Simulation summary

PBEsol gives monoclinic Ni2Ru2SiGe3 (space group Pm) (lattice fixed to that of Co2Ni2SiGe3) a theoretical band gap of 0.00 eV.
r2SCAN+rVV10 predicts that hexagonal aluminum tantalum selenide (AlTaSe4) (space group P-6m2) (1.5 GPa) has a density of states within about 0.4 eV of the Fermi level of 0.648 states/eV per atom.
LDA gives orthorhombic tantalum manganese hydride (TaMnH) (space group Amm2) a density of states within about 0.2 eV of the Fermi level of 0.545 states/eV per atom, a mean Fermi velocity of 4.489 10⁵ m/s, a spin polarisation near the Fermi level of 11.44 % and a largest spin moment on one atom of 1.157 μB.
LDA gives monoclinic zirconium titanium oxide (ZrTi3O8) (space group P2/m) (under biaxial strain of -1% in the (010) plane) a theoretical band gap of 1.86 eV.
PBEsol gives Al3P2N (space group Cmc21) a theoretical smallest direct gap of 1.988 eV.
LDA gives rhombohedral Hf5CN4 (space group R-3m) (-2.4% equibiaxial strain in (0001), other strain components zero) a density of states within about 0.2 eV of the Fermi level of 0.272 states/eV per atom.
r2SCAN gives tetragonal intermetallic RbMgBi (space group P4/nmm) (lattice fixed to that of KMgBi) a mean electron mass of 0.11 electron masses.
PBEsol gives GeSiS4 (space group I-4) (+1% biaxial strain in the (001) plane) a lattice constant a of 5.598 Å, a lattice constant c of 8.699 Å, a density of 2.789 g/cm³, a mean distance to the nearest neighbour of 2.152 Å, a shortest distance from Si to its first shell of neighbours of 2.135 Å and a longest distance from Si to its first shell of neighbours of 2.135 Å.
PBEsol gives orthorhombic potassium niobium oxide (under biaxial strain of -2.25% in the (100) plane) an energy relative to the unstrained cell of 13.14 meV/atom and a mean in-plane stress, positive in tension of -7.562 GPa.
PBE+rVV10L predicts that monoclinic Sc4Se3Te3 (space group P2/m) (remark: doubtful: it includes the strain energy of another functional's geometry) has an energy of formation of -1.39 eV per atom.
PBE predicts that tetragonal cadmium zinc sulfide (CdZn4S5) (space group I-4m2) has a mean electron mass of 0.16 electron masses.
PBE predicts that monoclinic gallium scandium aluminum nitride (GaSc2AlN4) (space group P2/m) has a density of 4.876 g/cm³, a mean distance to the nearest neighbour of 2.145 Å, a lattice constant a of 5.277 Å, a lattice constant b of 3.099 Å, a lattice constant c of 5.373 Å and a β of the conventional cell of 109.9 °.